Q: What does PET-OMAD-S+D3(BJ) (machine-learned potential) give for CI3F3Si (C2/m) (at 1.5 GPa)?
A: The volume is 23.5 Å3/atom.

Q: What does rev-vdW-DF2 give for TeOI2 (P21/c) (at 1 GPa)?
A: The lattice constant a is 9.911 Å, the b is 5.821 Å, the lattice constant c is 8.697 Å, the crystal density is 5.459 g/cm^3, the mean nearest-neighbour distance is 2.407 Å and the avg. 1NN shell distance (Te site) is 1.922 Å.

Task: estimate the SOGGA result for Mn2TiS4 (Cm, #8) (remark: doubtful: it includes the strain energy of another functional's geometry).
Answer: enthalpy of formation -0.80 eV atom⁻¹

Task: estimate the revPBE0 result for K2Sn4SeS7 (P1, #1) (under biaxial strain of +3% in the (010) plane).
Answer: calculated band gap 3.28 eV

Q: What does DFT-r2SCAN give for MnFeCo3PtNi2 (P2/m, #10)?
A: The density of states within about 0.2 eV of the Fermi energy is 0.650 states/eV per atom, the spin polarisation of the electronic states near the Fermi level is -55.43 % and the highest spin magnetic moment among all atomic sites is 3.412 μ_B.

Q: What does DFT-r2SCAN give for TaAsP (P2/c)?
A: The lattice constant a is 7.660 Å, the b is 6.726 Å, the lattice constant c is 9.119 Å, the crystal density is 9.331 g/cm^3, the mean nearest-neighbour distance is 2.516 Å and the conventional-cell β is 119.6 °.

Q: What does HSE06+D3 give for Ga4S4TeSe (Cm, #8) (at the lattice parameters of Al4S4TeSe)?
A: The calculated lowest direct band-gap energy E_dir is 1.178 eV.

Q: What does optPBE-vdW give for LaAu2ScO4 (C2/m, #12) (remark: doubtful)?
A: The mh* (harmonic average over directions) is 0.969 m0.